Calculated properties

A (001) slab of Mn2FeAl [Imm2] was studied in DFT (r2SCAN), where its surface energy equals 2.0 J/m².
A (011) slab of Nb6Sn5 [Immm] was studied in DFT (r2SCAN), where its surface energy equals 1.6 J/m².
A (112) slab of Ca5Al2 [Ibam] was studied in DFT (r2SCAN), where its surface energy equals 0.7 J/m².
Within DFT (r2SCAN), a (01-1) slab of Ag2PbP2O7 [P-1] is found to have a surface energy of 0.3 J/m².
A (001) slab of BaGa4Se7 [Pc] was studied in DFT (r2SCAN) (remark: may be polar), where its surface energy equals 0.4 J/m².
A (100) slab of Fe6Ga2B [Fm-3m] was studied in DFT (r2SCAN), where its surface energy equals 1.9 J/m².
Within DFT (r2SCAN), a (110) slab of Au7CdAl2 [I4/mmm] is found to have a surface energy of 0.9 J/m².
A (101) slab of Y2Si3O3N4 melilite was studied in DFT (r2SCAN), where its surface energy equals 1.7 J/m².
The (104) surface of SrCu6As4 [I4/mmm] was studied in DFT (r2SCAN), where its surface energy equals 0.6 J/m².
A (010) slab of K2Mn2Si3O9 [Pc] was studied in DFT (r2SCAN), where its surface energy equals 0.9 J/m².
A (010) slab of HoVB4 [Pbam] was studied in DFT (r2SCAN), where its surface energy equals 2.9 J/m².
A (001) slab of FeCo4Ga [C2/m] was studied in DFT (r2SCAN), where its surface energy equals 2.2 J/m².
Within DFT (r2SCAN), the (10-1) surface of Ni2Nb8O15 [C2/c] is found to have a surface energy of 1.1 J/m².
Within DFT (r2SCAN), the (110) surface of Ta3AlC [Pm-3m] (remark: perhaps lowered by a distortion) is found to have a surface energy of 2.0 J/m².
A (601) slab of Au6Ga5 [Cm] was studied in DFT (r2SCAN), where its surface energy equals 0.6 J/m².
The (10-1) surface of As2Cl [C2/m] was studied in r2SCAN+rVV10, where its surface energy equals 0.1 J/m².